Simulation summary

When MnPt2O6 in P-31m is calculated with r²SCAN and HSE06, the wavenumber of the highest-lying longitudinal polar phonon is 685 cm⁻¹.

When CoAl2O4 in Fd-3m is calculated with PBEsol+U, the wavenumber of the highest-lying longitudinal polar phonon is 800 cm⁻¹.

We ran r²SCAN+U on Ca2W3O8 in Cm and found that its wavenumber of the highest-lying longitudinal polar phonon is 777 cm⁻¹.

When Ba2ZnBiP in P2_1/m is calculated with r²SCAN and r²SCAN+rVV10, the wavenumber of the highest-lying longitudinal polar phonon is 368 cm⁻¹.

We ran r2SCAN on BaSrBiSbO6 in R3 and found that its wavenumber of the highest-lying longitudinal polar phonon is 681 cm⁻¹.

When GdBi2O4Cl in P4/mmm is calculated with r²SCAN and PBEsol, the wavenumber of the highest-lying longitudinal polar phonon is 523 cm⁻¹.

When PbFCl-type praseodymium oxide chloride is calculated with r2SCAN, the wavenumber of the highest-lying longitudinal polar phonon is 545 cm⁻¹.

When Ca2MgO3 in P-3m1 is calculated with r2SCAN, the wavenumber of the highest-lying longitudinal polar phonon is 613 cm⁻¹.